Formula; Symmetry; System; Theory; Result
4H-SiC; P63mc; Ir on C's site, 4H polytype, quasi-cubic (k) C site, charge +1; r2SCAN; "separation between the iridium atom and each of its 3 nearest silicon atoms 2.19 Å; k_stretch(Ir–Si) for the 3 nearest Si atoms 19.9 eV/Å²; separation between iridium and its 4th closest neighboring silicon atom 2.21 Å; k_stretch(Ir–Si) for the 4th nearest Si 18.8 eV/Å²"
diamond cubic Si; -; substitutional iridium dopant, charge state +1; r2SCAN; "separation between the iridium atom and each of its 4 nearest silicon atoms 2.33 Å; k_stretch(Ir–Si) for the 4 nearest Si atoms 10.1 eV/Å²"